## InGaO₃ [R3̄], (0001) plane strained biaxially by +2%, remaining dimensions unchanged
HSE06@PBE results
calculated Eg (direct): 2.811 eV
lab value: unstrained InGaO3 (β-Ga2O3 type, C2/m): band gap = 3.3 eV (approximate)

## ordered Ge₀.₃₇₅Si₀.₆₂₅ [Cm], uniaxially strained by +1.5% along [100]
GW (G0W0@PBE) results
calculated Eg (direct): 1.198 eV

## GeSn2N4 [P21/m]
HSE06 results
calculated Eg (direct): 1.873 eV

## β-magnesium arsenide [P3̄m1], +2% equibiaxial strain in (101̄0)
HSE06@PBE results
calculated Eg (direct): 1.621 eV
lab value: unstrained Mg3As2 (cubic, Ia-3): band gap = 2.6 eV